## thortveitite-type scandium pyrosilicate, vanadium replacing Si, 1/8 substitution
PBEsol results
total magnetic moment per cell: 1 Bohr magnetons
largest local spin magnetic moment μ_spin: 0.739 Bohr magnetons

## NbAs2 (niobium diarsenide) in No. 12, Cu_As defect (8-fold site), 1/24 substitution
WC results
remark: doubtful: it includes the strain energy of another functional's geometry
energy of substitution: 2.55 eV